First-principles data

C14 Laves phase TiFe2 (space group P6_3/mmc, #194), -2% biaxial strain in the (11-20) plane by MACE-MPA-0 (machine-learned potential) -> energy relative to the unstrained cell 8.433 meV/atom, mean in-plane stress, positive in tension -5.300 GPa